First-principles data

Compound & Symmetry & Theory & Result \\
\hline
ordered SnTe0.5S0.5 & R-3m, No. 166 & HSE06 & calculated band gap with spin-orbit coupling 0.00 eV \\
Y3Ni8Ag & R3m & r2SCAN & shear modulus 57.3 GPa; Young's modulus 151 GPa; Poisson ratio 0.31; density 8.07 g/cm³; hydrostatic bulk modulus 135 GPa; universal anisotropy index 0.14 \\
MnFe6Ge & P-6m2 & r2SCAN & volume 12.2 Å³/atom \\
Sc3Pt4Zn & P4/mmm & r2SCAN & unscreened plasma energy of free electrons 5.62 eV; least unscreened plasma energy over polarisations 2.80 eV; lowest plasmon 12.31 eV; plasmonic quality −ε1/ε2 at 633 nm 0.14; sunlight absorbed by an opaque piece 41 %; daylight through a 10 nm film 36 % \\
MnGeO & Pmn21 & r2SCAN & states at the Fermi level 0.19 per eV per atom \\
RbMgBO3 & P2_13, No. 198 & r2SCAN & field gradient Vzz (Rb) -1.80 ×10²¹ V/m²; field gradient's asymmetry (Rb) 0.00; quadrupole coupling size (Rb) 5.80 MHz; highest NQR line (Rb) 2.90 MHz; field gradient Vzz (Mg) -0.009 ×10²¹ V/m²; field gradient's asymmetry (Mg) 0.00 \\
Sb3SeBr4Cl3 & P3m1 & HSE06 & calculated least direct gap 2.78 eV; calculated band gap with spin-orbit coupling 2.31 eV; calculated least direct gap with spin-orbit coupling 2.63 eV \\
Fe4RuAl5 & P4/mmm & r2SCAN & nearest neighbours (Fe–Al) 2.49 Å; nearest neighbours (Ru–Al) 2.57 Å \\
PdCrTe4 & C2/m, No. 12 & r2SCAN+rVV10 & elastic constant (C46) -8.1 GPa \\
Tl2CeUO6 & Fm-3m, No. 225 & HSE06 & calculated band gap 2.73 eV \\
Ti2SnC & R-3m, No. 166 & r2SCAN & nearest neighbours (Ti–C) 2.13 Å; nearest neighbours (Ti–Sn) 2.99 Å \\
NaTl3In2Cl6 & C2/m, No. 12 & r2SCAN+rVV10 & mean Bader charge (Na) 0.88 e; mean Bader charge (Tl) 0.71 e; mean Bader charge (In) 0.77 e; mean Bader charge (Cl) -0.76 e \\
CsUH2Cl8 & P-1, No. 2 & r2SCAN+rVV10 shifted to the HSE06 gap & onset of direct absorption at 1 per μm 4.88 eV; calculated onset above band gap 1.11 eV; onset of direct absorption at 10 per μm 5.06 eV; direct absorption at 589 nm 0.00 per μm; efficiency of an ideal solar cell 0.5 μm thick by direct absorption 0.0 % \\
La3Re2O10 & C2/m & r2SCAN & sizes of spin moments (with spin-orbit coupling, Re) 0.15 μB \\
CaCuAl3 & I4mm & r2SCAN & states at the Fermi level 0.34 per eV per atom \\
Sc2IBr2 & C2/m, No. 12 & r2SCAN+rVV10 & nearest neighbours (Sc–Br) 2.65 Å; nearest neighbours (Sc–I) 2.86 Å \\
Ti2RhZn & P4/mmm, No. 123 & r2SCAN & plasma frequency 4.35 eV; rms Fermi velocity 3.81 ×10⁵ m/s; resistivity times mean free path 10.5 ×10⁻¹⁶ Ω m²; lowest plasma frequency 3.92 eV; highest plasma frequency 5.09 eV; resistivity times mean free path along best axis 8.07 ×10⁻¹⁶ Ω m² \\
RbAsBrF3 & P-1, No. 2 & r2SCAN with spin–orbit coupling & valence spin splitting 0.00 meV; valence spin splitting coefficient α 0.00 eV Å; conduction spin splitting 0.00 meV; conduction spin splitting coefficient α 0.00 eV Å \\
CoIn2TeO8 & Cmmm & r2SCAN+U & sizes of spin moments (with spin-orbit coupling, Co) 2.44 μB \\
Sr2Cu2ZnAl & Ibam, No. 72 & r2SCAN & unscreened plasma energy of free electrons 4.35 eV; least unscreened plasma energy over polarisations 2.79 eV; lowest plasmon 11.03 eV; plasmonic quality −ε1/ε2 at 633 nm 1.1; sunlight absorbed by an opaque piece 30 %; daylight through a 10 nm film 39 % \\
Ta3Ga2N & P4_132, No. 213 & r2SCAN & field gradient Vzz (Ta) 26.4 ×10²¹ V/m²; field gradient's asymmetry (Ta) 0.65; quadrupole coupling size (Ta) 2025 MHz; highest NQR line (Ta) 415 MHz; field gradient Vzz (Ga) -4.42 ×10²¹ V/m²; field gradient's asymmetry (Ga) 0.00 \\
NaAgSnBr6 & P312 & r2SCAN+rVV10 & band centre from the valence band top (filled shells, Br 4p) -2.36 eV \\
BaCu2Si & Cmcm, No. 63 & r2SCAN & field gradient Vzz (Ba) 18.6 ×10²¹ V/m²; field gradient's asymmetry (Ba) 0.93; quadrupole coupling size (Ba) 106 MHz; highest NQR line (Ba) 60.2 MHz; field gradient Vzz (Cu) 3.78 ×10²¹ V/m²; field gradient's asymmetry (Cu) 0.24 \\
La2PtCu & Pmc2_1, No. 26 & r2SCAN & resistivity times mean free path along worst axis 20.0 ×10⁻¹⁶ Ω m² \\